Task: estimate the r²SCAN+U result for triclinic CaV2(P2O7)2 [#2].
Answer: single-crystal elastic constant C24 -1.9 GPa, single-crystal elastic constant C25 -32.4 GPa, single-crystal elastic constant C26 0.2 GPa, single-crystal elastic constant C34 -11.1 GPa, single-crystal elastic constant C35 -12.8 GPa and single-crystal elastic constant C36 18.2 GPa

Task: estimate the r2SCAN result for orthorhombic KTm2Cu3Se5 [#63].
Answer: single-crystal elastic constant C44 27.0 GPa, single-crystal elastic constant C55 28.0 GPa and single-crystal elastic constant C66 31.6 GPa

Task: estimate the r²SCAN+rVV10 result for monoclinic ordered Mg0.5Zn0.5Te [#8].
Answer: single-crystal elastic constant C44 15.4 GPa, single-crystal elastic constant C55 19.2 GPa, single-crystal elastic constant C66 14.7 GPa, single-crystal elastic constant C15 6.3 GPa, single-crystal elastic constant C25 -2.6 GPa and single-crystal elastic constant C35 -1.3 GPa

Task: estimate the r2SCAN result for PdAuIn4 [P4/mmm].
Answer: single-crystal elastic constant C11 118 GPa, single-crystal elastic constant C12 60.3 GPa, single-crystal elastic constant C13 65.8 GPa, single-crystal elastic constant C33 112 GPa, single-crystal elastic constant C44 30.0 GPa and single-crystal elastic constant C66 24.2 GPa

Task: estimate the r²SCAN+rVV10 result for InPS4 [P-1].
Answer: single-crystal elastic constant C44 9.9 GPa, single-crystal elastic constant C55 9.1 GPa, single-crystal elastic constant C66 12.7 GPa, single-crystal elastic constant C14 -0.3 GPa, single-crystal elastic constant C15 5.2 GPa and single-crystal elastic constant C16 2.2 GPa

Task: estimate the r²SCAN+rVV10 result for orthorhombic Rb2Cu2ZrTe4 [#21].
Answer: single-crystal elastic constant C11 56.4 GPa, single-crystal elastic constant C12 17.4 GPa, single-crystal elastic constant C13 16.0 GPa, single-crystal elastic constant C22 37.8 GPa, single-crystal elastic constant C23 17.5 GPa and single-crystal elastic constant C33 56.2 GPa

Task: estimate the r2SCAN result for cubic MgIrBi [#216].
Answer: single-crystal elastic constant C11 136 GPa, single-crystal elastic constant C12 72.3 GPa and single-crystal elastic constant C44 31.9 GPa

Task: estimate the r2SCAN result for monoclinic CrON [#12].
Answer: single-crystal elastic constant C46 -5.1 GPa

Task: estimate the r2SCAN result for monoclinic LaAg2Au2 [#12].
Answer: single-crystal elastic constant C44 4.9 GPa, single-crystal elastic constant C55 29.9 GPa, single-crystal elastic constant C66 25.7 GPa, single-crystal elastic constant C15 -3.7 GPa, single-crystal elastic constant C25 -15.3 GPa and single-crystal elastic constant C35 -0.3 GPa

Q: What does r²SCAN+U give for monoclinic Cr2Ge2O7 [#12]?
A: The single-crystal elastic constant C44 is 86.9 GPa, the single-crystal elastic constant C55 is 90.0 GPa, the single-crystal elastic constant C66 is 77.1 GPa, the single-crystal elastic constant C15 is 0.7 GPa, the single-crystal elastic constant C25 is 24.8 GPa and the single-crystal elastic constant C35 is -7.1 GPa.

Task: estimate the r2SCAN result for monoclinic Ba2YAg5S6 [#12].
Answer: single-crystal elastic constant C46 1.9 GPa

Task: estimate the r2SCAN result for AlB2-type gadolinium diboride.
Answer: single-crystal elastic constant C11 278 GPa, single-crystal elastic constant C12 85.0 GPa, single-crystal elastic constant C13 76.0 GPa, single-crystal elastic constant C33 325 GPa and single-crystal elastic constant C44 155 GPa

Q: What does r²SCAN+rVV10 give for artroeite (PbAl(OH)2F3)?
A: The single-crystal elastic constant C44 is 25.3 GPa, the single-crystal elastic constant C55 is 17.5 GPa, the single-crystal elastic constant C66 is 19.7 GPa, the single-crystal elastic constant C14 is 0.5 GPa, the single-crystal elastic constant C15 is -4.0 GPa and the single-crystal elastic constant C16 is -15.3 GPa.

Q: What does r2SCAN give for orthorhombic TiPt3Cu2 [#65]?
A: The single-crystal elastic constant C11 is 303 GPa, the single-crystal elastic constant C12 is 174 GPa, the single-crystal elastic constant C13 is 182 GPa, the single-crystal elastic constant C22 is 315 GPa, the single-crystal elastic constant C23 is 183 GPa and the single-crystal elastic constant C33 is 294 GPa.

Q: What does r2SCAN give for AlAsO4 [I-4]?
A: The single-crystal elastic constant C11 is 59.2 GPa, the single-crystal elastic constant C12 is -14.0 GPa, the single-crystal elastic constant C13 is 17.8 GPa, the single-crystal elastic constant C33 is 52.9 GPa, the single-crystal elastic constant C44 is 16.6 GPa and the single-crystal elastic constant C66 is 19.3 GPa.

Task: estimate the r2SCAN result for orthorhombic La2YPdPt2Sn3 [#38].
Answer: single-crystal elastic constant C11 152 GPa, single-crystal elastic constant C12 80.0 GPa, single-crystal elastic constant C13 76.5 GPa, single-crystal elastic constant C22 153 GPa, single-crystal elastic constant C23 61.8 GPa and single-crystal elastic constant C33 157 GPa

Task: estimate the r2SCAN result for orthorhombic Nb2Co3Rh3 [#47].
Answer: single-crystal elastic constant C11 360 GPa, single-crystal elastic constant C12 198 GPa, single-crystal elastic constant C13 180 GPa, single-crystal elastic constant C22 336 GPa, single-crystal elastic constant C23 179 GPa and single-crystal elastic constant C33 241 GPa

Task: estimate the r2SCAN result for tetragonal Sc3CuIn2 [#123].
Answer: single-crystal elastic constant C11 119 GPa, single-crystal elastic constant C12 57.0 GPa, single-crystal elastic constant C13 61.7 GPa, single-crystal elastic constant C33 111 GPa, single-crystal elastic constant C44 63.0 GPa and single-crystal elastic constant C66 53.5 GPa

Task: estimate the r2SCAN result for DyAl [Pbcm].
Answer: single-crystal elastic constant C11 140 GPa, single-crystal elastic constant C12 39.7 GPa, single-crystal elastic constant C13 26.5 GPa, single-crystal elastic constant C22 141 GPa, single-crystal elastic constant C23 35.7 GPa and single-crystal elastic constant C33 136 GPa

Q: What does r2SCAN give for monoclinic Ag3V4S8 [#8]?
A: The single-crystal elastic constant C46 is 2.1 GPa.

Task: estimate the r2SCAN result for paracelsian-type SrGa2Si2O8.
Answer: single-crystal elastic constant C11 130 GPa, single-crystal elastic constant C12 52.4 GPa, single-crystal elastic constant C13 60.9 GPa, single-crystal elastic constant C22 139 GPa, single-crystal elastic constant C23 53.8 GPa and single-crystal elastic constant C33 94.6 GPa

Q: What does r2SCAN give for V2O2(CN2) [P-3m1]?
A: The single-crystal elastic constant C11 is 256 GPa, the single-crystal elastic constant C12 is 121 GPa, the single-crystal elastic constant C13 is 127 GPa, the single-crystal elastic constant C33 is 396 GPa, the single-crystal elastic constant C44 is 18.0 GPa and the single-crystal elastic constant C14 is -5.5 GPa.

Q: What does r2SCAN give for monoclinic BaNi2Bi2 [#12]?
A: The single-crystal elastic constant C11 is 72.0 GPa, the single-crystal elastic constant C12 is 27.6 GPa, the single-crystal elastic constant C13 is 38.9 GPa, the single-crystal elastic constant C22 is 104 GPa, the single-crystal elastic constant C23 is 60.8 GPa and the single-crystal elastic constant C33 is 88.6 GPa.

Task: estimate the r²SCAN+rVV10 result for PtPS [Pbcn] (remark: elastically unstable).
Answer: single-crystal elastic constant C11 51.2 GPa, single-crystal elastic constant C12 30.9 GPa, single-crystal elastic constant C13 24.2 GPa, single-crystal elastic constant C22 284 GPa, single-crystal elastic constant C23 51.4 GPa and single-crystal elastic constant C33 337 GPa